Computed values

- amorphous SiO2 with 4.1 OH per nm², band of the antisymmetric C-H stretch of CH3 bonded to N (mixed with the antisymmetric C-H stretch of CH3 bonded to Si; the higher in wavenumber of 2 such; 2 modes per cell) at the reacting site after the step O-H* + SiMe3(NMe2) → O-SiMe2(NMe2)* + CH4, 1.5 nm² cell: r2SCAN+rVV10 (remark: one small patch, and a learned potential made the glass; the product may have lower forms) mean length of the bonds involved in the stretch 1.091 Å
- reaction Rh(CH3NC(CH2)NCH3)(CO)2* → Rh(CO)2* + CH3NC(CH2)NCH3* on Si-terminated MnP-type RhSi(011) (axes b < a < c): r2SCAN+rVV10//rev-vdW-DF2 (remark: this method puts whole depositions too far uphill) energy of reaction with all species adsorbed separately -0.15 eV
- Cl at the [1-210](10-12) STGB in hcp Ru (tilt axis [1-210], boundary plane (10-12)), solute coverage of one atom per 0.69 nm²: DFT-PBEsol (remark: only its sign in r2SCAN was checked against measurements) Rice-Wang change in work of separation per solute atom, solute left in its as-cleaved position (negative if embrittling) -3.75 eV
- XeF2 adsorbed on hydroxylated m-ZrO2(-111), 4.5 bridging OH nm⁻², coverage 0.75 per nm², reacted: split into Xe (unbound) and 2 × F (on Zr), 2 Xe-F bonds opened: RPBE-D3//r2SCAN+rVV10 (remark: not checked against measurements; other products may be lower) reactive adsorption energy from the gas (negative if exothermic) -2.71 eV
- Si(100)-(2×1), with one H on each dimer atom, after replacing 6.8 H per nm² by F, removal of one surface atom as SiF(g), 1.18 nm² cell: rev-vdW-DF2//r2SCAN+rVV10 (remark: not checked against measurements; an upper bound) removal energy at the easiest site found, with any ligands taken from the surface 5.55 eV
- amorphous Al2O3 bearing 7.2 OH groups per square nanometer, Si atom (bonded to 2 N and 2 C) of intact adsorbed SiMe2(NMe2)2, coverage 0.90 × 10¹⁴ cm⁻²: HSE06 ΔSCF on r2SCAN+rVV10 geometries (remark: not checked against measurements; one small patch, and a learned potential made the glass; the surface is metastable, as it has a lower form) Si 2p3/2 CLS w.r.t. Si coordinated to 2 N and 2 C in the free Me2Si(NMe2)2 molecule 1.02 eV
- HfO2(-111) (monoclinic, hydroxylated, 2.3 terminal OH nm⁻² + 2.3 bridging OH nm⁻²), C atom (in C6H17HfN2; bonded to 3 H and N; one of 2 alike) of the adsorbed product of the step O-Hf(NEtMe)3* → O-HfH(NEtMe)2* + MeN=CHMe (earlier: Hf(NEtMe)4 binds at O-H and loses NEtMe as HNEtMe), coverage 0.76 × 10¹⁴ cm⁻²: r2SCAN ΔSCF on r2SCAN+rVV10 geometries (remark: not checked against measurements; the product may have lower forms) C 1s binding energy shift vs. C bound to 3 H and N in gaseous TEMAH -0.20 eV, initial-state component of the C 1s XPS chemical shift relative to carbon bonded to 3 H and N in gaseous tetrakis(ethylmethylamido)hafnium 0.49 eV, final-state term ΔE_final of the C 1s binding-energy shift from C with 3 H and one N as nearest neighbours in Hf(NEtMe)4 vapour -0.69 eV
- pristine Mo(110), surface Mo atom (bonded to 2 H and 10 Mo, and to S of the adsorbate; 0.1 Å above the adsorbate-free surface's top heavy atom) beside reacted H2S (split into S (on Mo) and 2 × H (on Mo)), coverage 0.89 × 10¹⁴ cm⁻²: r2SCAN+rVV10 (remark: other products may be lower) internuclear distance of the molybdenum-hydrogen bond 2.01 Å, shortest Mo–Mo bond 2.75 Å, upper end of the Mo–Mo bond-length range 3.18 Å, Mo(surface)-S(adsorbate) bond distance 2.75 Å
- gas-phase ion-pair formation e⁻ + ZrCl2(OEt) → ZrCl(OEt)⁺ + Cl⁻ + e⁻: PBE0-D3(BJ)//ωB97X-D3(BJ) (remark: not checked against measurements) thermodynamic threshold energy at 0 K 8.16 eV
- a free-standing (-101) film of 8 cation layers cut from monoclinic (P21/c) Hf0.5Zr0.5O2, Hf and Zr in alternate planes, with 4 H2O taken up on each face per 35 Å² cell: one-shot HSE06 on r2SCAN+rVV10 orbitals and geometries (remark: this method missed its lab check; some molecules are loosely bound and turn easily; sensitive to the arrangement of H; the k-mesh can miss a band edge) IP (bulk VBM, average of both sides) 7.68 eV
- initially bare amorphous InGaZnO4 slab with 6.0 O/nm² removed and 2 Cl added in place of each, removal of one surface atom as GaCl3(g), surface area of 1.16 nm² per cell: r2SCAN+rVV10 (remark: not checked against measurements; a rebuilt layer, which a real surface needn't reach; an upper bound; one patch of a glass that a learned potential made) removal energy at the easiest site found, with any ligands taken from the surface 0.57 eV
- polar orthorhombic (Pca21) HfO2 with Si on 6.25% of the cation sites and uncompensated vacancies on 1.56% of the O sites, stress-free, one quasi-random Hf30Si2O63 cell, uniform polarization reversal with the polar and spacer layers swapping roles: r2SCAN+rVV10 (remark: this method missed its lab check; another path to the same state is lower; real films switch at far lower fields) intrinsic coercive field from max. dE/dP along the path, forward switching 13.0 MV/cm, backward intrinsic coercive field (maximum-slope estimate from the switching path) 8.8 MV/cm